Calculated properties

Compound, Space group, System, Method, Remark, Relative variation of the volume per atom [%]
cubic rhenium trioxide, -, "substitutional Ta impurity at the Re site, 25% Ta doping", GGA-PBE, doubtful, 2.572
W2MoCrN4, P-3m1, "Ni substituting for Cr, 1 in 4", r²SCAN, doubtful, 1.865
Zr2AlAsTe2, "P-4m2, no. 115", "substitutional Pb impurity at the Al site, 1/4 substitution", GGA-PBE, doubtful, -1.166
CoV2O6, C2/m, "Ti substituting for V, 1 in 6", GGA-PBEsol, doubtful, 0.970
PbCaTi2O6, "Pmm2, no. 25", "substitutional F impurity at the O site (site 2 of 4), 16.7% F doping", GGA-PBEsol, doubtful, -2.983
laitakarite (Bi4Se3), -, "substitutional Pb impurity at the Bi site (next to 6 Se), 25% Pb doping", rev-vdW-DF2, doubtful, -1.603
C15 CaPt2, "Fd-3m, no. 227", "substitutional Au impurity at the Pt site, 25% Au doping", r²SCAN, doubtful, 2.971
Li3NbS4, "P-43m, no. 215", "substitutional Cl impurity at the S site, 1/16 substitution", r²SCAN, doubtful, -0.306
Li2CoCl4, "Cmmm, no. 65", "substitutional Fe impurity at the Co site, 1/4 substitution", GGA-PBEsol, "doubtful: the cells may be in different spin or electronic states, so their differences needn't come from the stated change", -0.922